First-principles data

P-62m Pd2Si(10-10) on P4mm BaTiO3(110) by r2SCAN+rVV10 with HSE06 band edges (remark: this method failed a lab check: a barrier's change between two metals on one substrate) -> Schottky barrier height for electrons 0.04 eV, Schottky barrier height for holes 3.24 eV